First-principles data

compound & case & functional & remark & standard Gibbs energy change at 25 °C [kJ/mol] \\
\hline
aqueous conversion of [CrCl(OH)3(H2O)2]⁻ (octahedral, quartet) to [CrCl(OH)3(H2O)]⁻ (square pyramidal, quartet) & balanced by liquid water & r²SCAN-D4/SMD//B3LYP-D4 with no outer waters & not checked against measurements & 17.6 \\
aqueous conversion of [Ru(C2H7O7P2)(H2O)5]²⁺ (octahedral, doublet, ligand bound by 1 phosphoryl O, protonated at alcohol O and phosphoryl O ×3) to [Ru(C2H7O7P2)(H2O)4]²⁺ (octahedral, doublet, ligand bound by 2 phosphoryl O, protonated at alcohol O and phosphoryl O ×3) & balanced by liquid water; ligand, in any protonation state: 1-hydroxyethane-1,1-diphosphonate & PBE0-D3(BJ)/SMD//B3LYP-D4 with no outer waters & not checked against measurements & -2.3 \\
aqueous conversion of [Cu(C2H2N3)(H2O)4]⁺ (square pyramidal, doublet, ligand bound by 1 ring N) to [Cu(C2H2N3)(H2O)3]⁺ (square planar, doublet, ligand bound by 1 ring N) & balanced by liquid water; ligand, in any protonation state: 1,2,3-triazole & PBE0-D3(BJ)/SMD//B3LYP-D4 with no outer waters & not checked against measurements & 8.2 \\
aqueous conversion of [Ru(C6H15NO3)(H2O)3]³⁺ (octahedral, doublet, ligand bound by 2 alcohol OH and 1 amine N, protonated at alcohol O and coordinated alcohol O ×2) to [Ru(C6H15NO3)(H2O)4]³⁺ (octahedral, doublet, ligand bound by 1 alcohol OH and 1 amine N, protonated at alcohol O ×2 and coordinated alcohol O) & balanced by liquid water; ligand, in any protonation state: triethanolamine & r²SCAN-D4/SMD//B3LYP-D4 with no outer waters & not checked against measurements & 21.8 \\
aqueous conversion of [Pb(C2H6O7P2)(H2O)3] (roughly square pyramidal, singlet, ligand bound by 2 phosphoryl O, protonated at alcohol O and phosphoryl O ×2) to [Pb(C2H6O7P2)(H2O)] (trigonal pyramidal, singlet, ligand bound by 2 phosphoryl O, protonated at alcohol O and phosphoryl O ×2) & balanced by liquid water; ligand, in any protonation state: 1-hydroxyethane-1,1-diphosphonate & LC-ωPBE-D3(BJ)/SMD//B3LYP-D4 with no outer waters & not checked against measurements & -18.5 \\
transformation of the singlet [ScF$_{4}$(H$_{2}$O)$_{2}$]⁻ octahedron into the singlet [ScF$_{4}$(H$_{2}$O)]⁻ trigonal bipyramid with water as solvent & balanced by liquid water & r²SCAN-D4/SMD//B3LYP-D4 with no outer waters & not checked against measurements & 7.9 \\
aqueous conversion of [CoF3(H2O)2]⁻ (trigonal bipyramidal, quartet) to [CoF3(H2O)]⁻ (tetrahedral, quartet) & balanced by liquid water & r²SCAN-D4/SMD//B3LYP-D4 with no outer waters & not checked against measurements & -5.1 \\
aqueous conversion of [Bi(C6H4O2)(H2O)3]⁺ (roughly square pyramidal, singlet, ligand bound by 2 phenolic O) to [Bi(C6H4O2)(H2O)4]⁺ (octahedral, singlet, ligand bound by 2 phenolic O) & balanced by liquid water; ligand, in any protonation state: catecholate & ωB97M-V/SMD//B3LYP-D4 with no outer waters & not checked against measurements & 6.2 \\
the aqueous conversion of [Pd(C6H4N3)(H2O)3]⁺ (square planar, singlet, ligand bound by 1 ring N) to [Pd(C6H5N3)(OH)(H2O)2]⁺ (square planar, singlet, ligand bound by 1 ring N, protonated at ring N) & balanced by liquid water; ligand, in any protonation state: benzotriazole & PBE0-D3(BJ)/SMD//B3LYP-D4 with no outer waters & not checked against measurements & -3.5 \\
aqueous conversion of [MoO(O2)2(OH)]⁻ (roughly pentagonal pyramidal, singlet, ligand bound by 4 O) to [MoO(O2)2(OH)(H2O)]⁻ (pentagonal bipyramidal, singlet, ligand bound by 4 O) & balanced by liquid water; ligand, in any protonation state: peroxide & ωB97M-V/SMD//B3LYP-D4 with no outer waters & not checked against measurements & 5.7 \\
the aqueous conversion of [Ni(OH)2(H2O)4]⁺ (octahedral, doublet) to [Ni(OH)2(H2O)3]⁺ (square pyramidal, doublet) & balanced by liquid water & PBE0-D3(BJ)/SMD//B3LYP-D4 with no outer waters & not checked against measurements & 11.1 \\
aqueous conversion of [TaF2(OH)4]⁻ (octahedral, singlet) to [TaOF2(OH)2]⁻ (square pyramidal, singlet) & balanced by liquid water & r²SCAN-D4/SMD//B3LYP-D4 with no outer waters & not checked against measurements & 8.3 \\